Compound & System & Theory & Remark & Result \\
\hline
[Sn(C$_{6}$H$_{5}$O$_{7}$)(OH)$_{3}$]²⁻ dianion in the aqueous phase & octahedral, singlet, ligand bound by 1 alcohol O and 2 carboxyl O, protonated at carboxyl O; ligand, in any protonation state: citrate & B3LYP-D4/C-PCM with no outer waters & - & O–H bond length for the most positively charged H 1.023 angstrom; vibrational zero-point energy 409.5 kJ mol⁻¹; coordination number of the Sn center 6 \\
bixbyite In$_{2}$O$_{3}$ & C substituting for O (C$_\text{O}$), charge +3, spin 1/2, about C1 symmetry, nucleus: In with 6 O at 2.13 to 2.20 Å, 6.4 Å from the atom with the most spin & r²SCAN on HSE06 geometries & this charge is never the stable one; the isotropic part lacks core polarization & ¹¹⁵In isotropic hyperfine constant 78.7 MHz; ¹¹⁵In dipolar hyperfine coupling T (A∥ = A$_{iso}$ + 2T) 1.91 MHz \\